DFT results

With r2SCAN, we obtain for ScTiN2 (P4/nmm) a density of 4.83 g cm⁻³, an energy relative to the most stable decomposition products of 30 meV atom⁻¹, a cohesive energy (E_coh) of 6.61 eV per atom and an electronic density of states at the Fermi level N(EF) of 0.30 per eV per atom. With r2SCAN+rVV10, we obtain for NaLi4Ti4Ga6 (P4/mmm) (no spin) a density of 4.11 g cm⁻³, a cohesive energy (E_coh) of 3.40 eV per atom and an electronic density of states at the Fermi level N(EF) of 0.426 per eV per atom. With PBEsol, we obtain for Sc₄Ru₃Sn (P4/mmm) a density of 7.25 g cm⁻³, an energy relative to the most stable decomposition products of 36 meV atom⁻¹ and an electronic density of states at the Fermi level N(EF) of 0.62 per eV per atom. Calculations on Ta₄FeSiB₂ (I4/mcm) with r2SCAN yield a density of 13.14 g cm⁻³, an energy relative to the most stable decomposition products of 2 meV atom⁻¹, a cohesive energy (E_coh) of 7.39 eV per atom and an electronic density of states at the Fermi level N(EF) of 0.19 per eV per atom. Calculations on CaCo₃O₆ (Cmcm) with r2SCAN yield a density of 4.71 g cm⁻³, an energy relative to the most stable decomposition products of -23 meV atom⁻¹, a cohesive energy (E_coh) of 5.07 eV per atom and an electronic density of states at the Fermi level N(EF) of 0.23 per eV per atom. Calculations on Cu₂Ti₅O₁₂ (P2₁/c) with r2SCAN+U+rVV10 yield a density of 4.78 g cm⁻³. Calculations on GeO2 (C2/c) with r2SCAN yield a density of 4.32 g cm⁻³, an energy relative to the most stable decomposition products of 62 meV atom⁻¹ and a cohesive energy (E_coh) of 4.94 eV per atom. Experiment gives GeO2 (phase not stated) a density of 4.25 g/cm³. Experiment gives GeO2 (tetragonal, P42/mnm) a cohesive energy of 4.9919 eV per atom (0 K). Calculations on Ca₈Mn₁₅SiBP₁₅ (P1) with r2SCAN yield a density of 3.57 g cm⁻³, an energy relative to the most stable decomposition products of 85 meV atom⁻¹ and a cohesive energy (E_coh) of 4.04 eV per atom. Calculations on Mg₂Co₂NiSi (Cmcm) with PBEsol yield a density of 5.52 g cm⁻³, an energy relative to the most stable decomposition products of 22 meV atom⁻¹ and an electronic density of states at the Fermi level N(EF) of 0.64 per eV per atom. Calculations on rutile TiO2 (P42/mnm) with r2SCAN yield a density of 4.25 g cm⁻³, an energy relative to the most stable decomposition products of 14 meV atom⁻¹ and a cohesive energy (E_coh) of 6.77 eV per atom. Experimentally, TiO2 (P42/mnm) has a density of 4.25 g/cm³ (rutile, from X-ray cell) and a cohesive energy of 458 kcal/mol, or 6.62 eV per atom (rutile). With r2SCAN, we obtain for Be₂GaSi₂N₅ (Cc) a density of 3.99 g cm⁻³, an energy relative to the most stable decomposition products of 34 meV atom⁻¹ and a cohesive energy (E_coh) of 5.59 eV per atom. With r2SCAN+rVV10, we obtain for Ge₄TeSe₃ (Pmn2₁) a density of 5.62 g cm⁻³, an energy relative to the most stable decomposition products of 69 meV atom⁻¹ and a cohesive energy (E_coh) of 3.49 eV per atom. Calculations on La₄Sb₃H₃ (I-43d) with r2SCAN yield a density of 6.61 g cm⁻³ and a cohesive energy (E_coh) of 4.05 eV per atom. With r2SCAN, we obtain for KHf₅Se₈ (C2/m) a density of 7.70 g cm⁻³, an energy relative to the most stable decomposition products of 46 meV atom⁻¹, a cohesive energy (E_coh) of 5.25 eV per atom and an electronic density of states at the Fermi level N(EF) of 0.30 per eV per atom. Calculations on Ca₃PtO₆ (R-3) with r2SCAN yield a density of 4.93 g cm⁻³, an energy relative to the most stable decomposition products of 63 meV atom⁻¹, a cohesive energy (E_coh) of 5.05 eV per atom and an electronic density of states at the Fermi level N(EF) of 0.56 per eV per atom. With r2SCAN, we obtain for rock-salt VC (Fm-3m) a density of 5.87 g cm⁻³, an energy relative to the most stable decomposition products of 72 meV atom⁻¹, a cohesive energy (E_coh) of 6.68 eV per atom and an electronic density of states at the Fermi level N(EF) of 0.54 per eV per atom. Experimentally, VC (Fm-3m) has a density of 5.81 g/cm³ (NaCl type, theoretical density) and a cohesive energy of 7.315 eV per atom (NaCl type).